Calculated properties

[r2SCAN+rVV10] β-Si3N4(0001) covered with NH2 (6.0 nm⁻²) and NH (6.0 nm⁻²), gain peak (mostly the symmetric N-H stretch of hydrogen-bonded NH2 bonded to Hf and Si) in the infrared difference spectrum (after less before, reacting groups only, field normal to the surface, 20 cm-1 line width) of the step N-HfCl3* + N2H4 → N-HfCl2(NHNH2)* + HCl (earlier: HfCl4 binds at N-H and loses Cl as HCl), A_cell = 1.5 nm² (remark: such values missed their lab check in r2SCAN+rVV10; the product may have lower forms): ω_harm = 3344 1/cm
[r2SCAN+rVV10] pristine Si(001)(2×1), band of the antisymmetric Ge-H stretch of GeH2 bonded to two Ge (one mode per cell) at the reacting site after the step Ge2H6(g) → Ge2H5* + H* (at neighbouring atoms of two dimers in one row (bare Si and bare Ge)), A_cell = 2.4 nm² (remark: the product may have lower forms): ω_harm = 2145 1/cm, fundamental frequency in the Morse oscillator model = 2067 1/cm, harmonic frequency with H replaced by D = 1529 1/cm
[PBEsol] OH-terminated α-cristobalite SiO2(101) with 4.9 single Si-OH groups per nm², band of the skeletal bend at N bonded to two C, Hf and N (mixed with the skeletal bend at Hf bonded to two Cl, two N and two O; 2 modes per cell) at the reacting site after the step O-HfCl3* + Me2NNH2 → O-HfCl2(NHNMe2)* + HCl (earlier: HfCl4 binds at O-H and loses Cl as HCl), A_cell = 1.6 nm² (remark: such values missed their lab check in r2SCAN+rVV10; the product may have lower forms): ω_harm (intensity-weighted mean) = 464 1/cm
[rev-vdW-DF2] hydroxyl-terminated monoclinic HfO2(-111) with 2.3 terminal and 2.3 bridged OH per nm², band of the Ti-Cl stretch of Cl bonded to Ti (mixed with the antisymmetric Hf-O stretch of O bonded to three Hf and Ti; antisymmetric Hf-O stretch of OH bonded to two Hf; one mode per cell) at the reacting site after the step O-H* + TiCl4 → O-TiCl3* + HCl, A_cell = 1.3 nm² (remark: such values missed their lab check in r2SCAN+rVV10; the product may have lower forms; less sure, as it couples to atoms that were held): ω_harm = 425 1/cm